Calculated properties

At the r²SCAN+rVV10//rev-vdW-DF2 level, the reaction Mo(cyclo[CCHCHCHCH])(Cp)* → Mo(Cp)* + cyclo[CCHCHCHCH]* on Mo(321) (remark: the same calculation in rev-vdW-DF2 missed its lab check) shows an activation energy from the adsorbed reactant of 0.35 eV.